DFT results

rev-vdW-DF2//r²SCAN+rVV10 run on otherwise clean Ge(001)-2×1, reaction BCl2* → BCl* + Cl* (decomposition of an adsorbed fragment; the group's Cl moves to a surface Ge atom that is two bonds from its site, and its B atom bonds to a surface Ge atom that is two bonds from its site) at the two atoms of one dimer (Ge-BCl2 and Ge-Cl), 2.56 nm² cell (remark: not checked against measurements) finished: reaction energy, E(products) − E(reactants) = 0.61 eV, ΔE to the best-site product found = 0.42 eV
optB88-vdW//rev-vdW-DF2 run on elementary step AlH(CH3)I* + * → Al(CH3)I* + H* on Al3Ta(110) with Al termination (remark: this method puts whole depositions too far uphill) finished: reaction energy relative to isolated adsorbed species, without coadsorbate interactions = 0.65 eV
rev-vdW-DF2 run on CH3NC(CH3)NCH* dissociation to CH3NC(CH3)NC* + H* at the (111) surface of nickel (remark: not checked against measurements) finished: reaction energy relative to isolated adsorbed species, without coadsorbate interactions = -0.38 eV
RPBE//rev-vdW-DF2 run on reaction Ti(CH3)Cl3* + Si* → Ti(CH3)Cl2* + SiCl* on Si-terminated C49-TiSi2(021) (axes a < c < b) (remark: this method puts whole depositions too far uphill; the surface itself rearranges) finished: reaction energy relative to isolated adsorbed species, without coadsorbate interactions = -0.52 eV